DFT results

Na2LiTlCl6 in R3, neutral Li_Tl defect, 40-atom cell, chemical potentials of the pure elements by DFT-PBEsol -> defect formation enthalpy ΔHf 0.90 eV
HfNb2Sn in P21/m, (100)-oriented surface, 4.2 Å thick by DFT-PBEsol -> surface energy 2.01 J m-2
Y7ScO12 in Pm by DFT-PBEsol -> average electron effective mass 0.72 m_0
Ag2AlBO4 in I-4, (100)-oriented surface, 9.6 Å thick by DFT (LDA) (remark: doubtful: it includes the strain energy of another functional's geometry) -> surface energy 1.59 J m-2
NbMn4In in F-43m, neutral V_Nb defect, 24-atom cell, chemical potentials of the pure elements by PET-OMat-S (machine-learned potential) -> defect formation enthalpy ΔHf 3.73 eV
Au2Ag3 in R-3m by r²SCAN-L -> N(E) within ~0.2 eV of EF 0.264 states/eV per atom
Cd2HgTe3 in Pmn21, (100)-oriented surface, 9.2 Å thick by DFT (LDA) (remark: doubtful: it includes the strain energy of another functional's geometry) -> surface energy 0.31 J m-2
BaFeS2O8 in P-3, neutral V_S defect, periodic cell with 36 atoms by r²SCAN+rVV10 (remark: doubtful) -> total spin moment ms of the cell 12 μB, largest on-site spin moment 3.237 μB